Simulation summary

With r2SCAN, from the Fermi surface, we obtain for Bi₄Cd₃Ba₂ (space group Cmce) an average unscreened plasma frequency of 2.75 eV.
With r²SCAN, we obtain for iron diboride (FeB₂) (space group Pnma) a highest principal lattice thermal conductivity (LTC) at room temperature from an r2SCAN phonon BTE calculation of 56.94 W m-1 K-1.
With r2SCAN+rVV10, we obtain for ordered InSe₀.₇₅S₀.₂₅ (space group Cm) (temperature: 300) a highest principal lattice thermal conductivity (LTC) at room temperature from an r2SCAN phonon BTE calculation of 10.70 W m-1 K-1, an isotopically pure average lattice thermal conductivity at room temperature (r2SCAN, BTE) of 7.28 W m-1 K-1, a relative weight of four-phonon processes in the scattering of heat-conducting phonons at room temperature (r2SCAN Boltzmann transport) of 15.0 %, a MFP below which phonons contribute 50% of κ_lat at room temperature (r²SCAN, BTE) of 87.6 nm, a lattice thermal conductivity κ_a at room temperature from r2SCAN BTE calculations of 1.63 W m-1 K-1 and a component of the lattice thermal conductivity tensor along b at room temperature (DFT-r2SCAN, BTE) of 10.70 W m-1 K-1.
Calculations on CsBa2Bi2O7 (space group I4mm) with r²SCAN yield a calculated band gap of 0.0 eV.
With r²SCAN, we obtain for the Zr₃N₂ (112̄6) surface (space group R3̄c) a surface formation energy of 2.2 J m-2.
As measured, CaF2 (Fm-3m) has a density of 3.18 g/cm³ (natural) and a cohesive energy of 1548 kJ/mol. With r²SCAN, we obtain for orthorhombic calcium fluoride a volumetric mass density of 3.52 g/cc, an energy relative to the most stable decomposition products of 35 meV per atom and a cohesive energy E_c of 5.49 eV/atom.
With DD-r2SCANH with spin-orbit coupling, we obtain for BaGe2O5 (space group Cmce) an offset of the lowest direct gap above the band gap computed with DD-r²SCANH of 0.00 eV.
Calculations on KGe₃As₃ (space group Pnma) with r2SCAN+rVV10 yield a highest principal lattice thermal conductivity (LTC) at room temperature from an r2SCAN phonon BTE calculation of 5.53 W m-1 K-1.
With r2SCAN+U+rVV10, we obtain for Co₃Li₂O₆ (space group Cc) a formation energy of -1.5 eV/atom.
With HSE06, we obtain for Cu₂LiAsS₄ (space group I4̄2m) a net spin moment of 0.0 μB/atom.
With r2SCAN+rVV10, we obtain for InNd₃S₆ (space group Pnnm) a lattice thermal conductivity κ_a at room temperature from r2SCAN BTE calculations of 1.22 W m-1 K-1, a component of the lattice thermal conductivity tensor along b at room temperature (DFT-r2SCAN, BTE) of 1.30 W m-1 K-1, a κ_L,c(300 K) from DFT (r2SCAN) + phonon BTE of 2.99 W m-1 K-1, a MFP below which phonons contribute 50% of κ_lat at room temperature (r²SCAN, BTE) of 13.7 nm, an isotopically pure average lattice thermal conductivity at room temperature (r2SCAN, BTE) of 1.85 W m-1 K-1 and a relative weight of four-phonon processes in the scattering of heat-conducting phonons at room temperature (r2SCAN Boltzmann transport) of 8.6 %.
Calculations on Zn3ScGaO6 (space group R3m) with r²SCAN yield a volume per atom of 11 Å³ per atom.